Computed values

Within DFT (PBEsol), the band of the antisymmetric N-H stretch of weakly hydrogen-bonded NH2 bonded to Si (8 modes per cell) on α-cristobalite SiO$_{2}$(101) surface with 4.9 NH$_{2}$/nm² (slab model with a cell area of 1.6 nm²) (remark: not checked against measurements; one of several forms of this termination) is found to have an absolute IR intensity A per cell (E-field perpendicular to the surface) of 55 km/mol.

Within DFT (PBEsol), the band of the antisymmetric Si-H stretch of SiH2 bonded to two Si (one mode per cell) at the reacting site after the step Si2H6(g) → Si2H5* + H* (at an adatom and the nearest rest atom (bare Si and bare Si)) on clean Si(111)-2×2 with adatoms (1.5 nm² cell) (remark: not checked against measurements; the product may have lower forms) is found to have an absolute IR intensity A per cell (E-field perpendicular to the surface) of 0.7 km/mol.

Within rev-vdW-DF2, the band of the Si-C stretch of CH2 bonded to C and Si (mixed with the skeletal bend at Si bonded to C, two Cl and N; 2 modes per cell) at the reacting site after the step N-H* + Si(nPr)Cl3 → N-Si(nPr)Cl2* + HCl on (0001) surface of β-Si$_{3}$N$_{4}$ bearing 6.0 NH$_{2}$ and 6.0 NH per square nanometer (slab model with a cell area of 1.5 nm²) (remark: not checked against measurements; the product may have lower forms) is found to have an absolute IR intensity A per cell (E-field perpendicular to the surface) of 5.7 km/mol.